Calculated properties

GGA-PBEsol predicts that Ga substituting for Fe in FeZnSn2O6 [R3] (1 in 4) has a N(E) within ~0.4 eV of EF of 0.293 states/eV per atom, a spin polarisation near the Fermi level of -87.94 %, a net μ_spin per cell of 11.89 Bohr magnetons and a maximum local spin moment of 3.443 Bohr magnetons.
HSE12+SOC gives the (110) surface of W3MoCr2 [P4/mmm] (4.3 Å film) a workfunction of 4.8 eV.
GGA-PBEsol predicts that AgSn2 [I4/mmm] (remark: doubtful: it relaxed to a cell whose proportions differ from the given one's by over 8%) has a N(E) within ~0.4 eV of EF of 0.392 states/eV per atom.
HSE06 hybrid DFT predicts that HfLi2Au2Hg [Cm, monoclinic] has a volume of 18 A^3/atom.
GGA-PBEsol gives a Heusler FeCo2Ga(110) slab (4.0 Å film) a workfunction of 4.8 eV.
r²SCAN+SOC predicts that a neutral In-on-Au antisite (site 4 of 4) in Au9CuIn2 [P4/mmm] (24-atom cell) (remark: doubtful) has a N(E) within ~0.4 eV of EF of 0.329 states/eV per atom.
r²SCAN+rVV10 gives a neutral nickel antisite on the aluminum site (site 3 of 3) in Y2NiAl8 [P4/mmm, tetragonal] (33-atom cell) a N(E) within ~0.4 eV of EF of 0.304 states/eV per atom.
SevenNet-0 (machine-learned potential) predicts that BaPdZn2 [Cmcm] (remark: doubtful: it relaxed to a cell whose proportions differ from the given one's by over 8%) has a ΔHf of -0.5 eV atom⁻¹.
WC predicts that a NaSrBi(10-10) slab [P-62m, hexagonal] (21.6 Å film) has an electron affinity (EA) of 2.1 eV.
GGA-PBEsol gives Pb4SnSe5 [Immm, orthorhombic] a shear modulus (VRH average) of 29.86 GPa, a Hill-averaged Young's modulus of 75.63 GPa, a Poisson's ratio (Voigt–Reuss–Hill average) of 0.266, a vL (polycrystal) of 3.431 km s⁻¹, a speed of sound (shear waves, polycrystal) of 1.936 km s⁻¹ and a Debye characteristic temperature from elastic data of 211.2 K.
GGA-PBEsol predicts that ZrTi7Se8 [Cm] has a N(E) within ~0.4 eV of EF of 0.597 states/eV per atom.
HSE06 hybrid DFT predicts that an indium dopant on a gold site (site 1 of 3) in Ba2Au4Sn3Sb [C222, orthorhombic] (1 in 12) has a N(E) within ~0.4 eV of EF of 0.334 states/eV per atom.
r2SCAN meta-GGA gives Ca3Au8Sn3 [P-1, triclinic] a N(E) within ~0.4 eV of EF of 0.362 states/eV per atom.
DFT-LDA predicts that a neutral tantalum antisite on the molybdenum site in Ta4MoCr [P4/mmm, tetragonal] (24-atom cell) has a N(E) within ~0.4 eV of EF of 1.090 states/eV per atom.
r2SCAN meta-GGA gives the (100) surface of K4OBr2 [I4/mmm] (10.2 Å film) an electron affinity (EA) of 1.2 eV.
MGGAC predicts that the (110) surface of Mg3Sc4Hf [P4/mmm] (11.4 Å film) has a workfunction of 3.4 eV.
r2SCAN meta-GGA gives KMg2Zn2Bi3 [R-3m, rhombohedral] (remark: doubtful: the cell and its end members may not have kept one structure) a mixing energy relative to KMg4Bi3 and KZn4Bi3 in the R-3m structure of -28.07 meV per atom.
r2SCAN meta-GGA predicts that the (110) surface of TiRhAs [F-43m] (6.2 Å film) has a surface energy γ of 1.9 J m⁻².
r2SCAN meta-GGA gives Sn5Ge4Si [C2, monoclinic] a N(E) within ~0.4 eV of EF of 0.070 states/eV per atom.
DFT-LDA predicts that a neutral Al vacancy (next to 1 As and 3 P) in InAl3P3As [C2] (48-atom cell) (remark: doubtful) has a theoretical widest DOS gap near the Fermi level EF of 0.406 eV.
r2SCAN meta-GGA gives a BeCd2O3(110) slab [Cmc2_1, orthorhombic] (5.0 Å film) an electron affinity (EA) of 4.1 eV.
rMS-RPBEl predicts that a rhenium dopant on a molybdenum site in Mo2Ga2C [P6_3/mmc, hexagonal] (1 in 16) has a N(E) within ~0.4 eV of EF of 0.398 states/eV per atom.
GGA-PBEsol predicts that V2IrC [R3m, rhombohedral] has a C13 of 183.8 GPa, a C33 of 569.0 GPa, a C44 of 138.2 GPa, a Poisson's ratio (Voigt–Reuss–Hill average) of 0.277, a vL (polycrystal) of 6.657 km s⁻¹ and a speed of sound (shear waves, polycrystal) of 3.695 km s⁻¹.
r2SCAN meta-GGA predicts that NaSnF2Br [P2_1/m, monoclinic] has a ΔHf of -2.2 eV atom⁻¹.